First-principles data

Formula, System, Functional, Remark, Result
"unsupported w-ZnO(0001) film (P6_3mc, 6 cation layers)", "(2×2) surface cell, OH⁻ on the positive face and H⁺ on the negative face, 2 of each added per 36 Å²", r²SCAN on r²SCAN+rVV10 geometries, not checked against measurements; the bare film is only metastable, "H₂O adsorption energy per pair of charges placed on the faces, relative to the clean slab (negative if exothermic) -3.070 eV"
gas-phase dissociative ionization e⁻ + Cr(CO)5(CNMe) → Cr(CO)4(CNMe) + CO⁺ + 2 e⁻, CNMe: methyl isocyanide, r²SCAN-D4//ωB97X-D3(BJ), -, thermochemical threshold Eth(0 K) 15.74 eV